At the HSE06 level, Dy₃Au₃Bi₄ [I-43d] (remark: 4f levels left out) shows a calculated least direct gap of 0.87 eV. According to r²SCAN, a neutral missing N atom in TiMoN₂ [P6₃/mmc] (N-rich) has a formation energy of 0.65 eV. According to r²SCAN+U, beta′-molybdic anhydride has an elongation of the equilibrium shape of 1.77, a flatness of the equilibrium shape of 1.04, a share of the equilibrium shape on its main form of face of 40 %, a mean surface energy of the equilibrium shape of 0.35 J/m² and a formation energy of a 5 nm particle of -1.856 eV per atom. According to HSE06 (on a learned potential's structures, which DFT didn't relax again where its forces were small, with any size correction from that potential's own relaxations, and in HSE06's lattice), Sr3Al2O6 [I4/mmm] (remark: here with no correction for the supercell's size) has a migration barrier for O by vacancies along the easiest path, by HSE06 of 0.06 eV.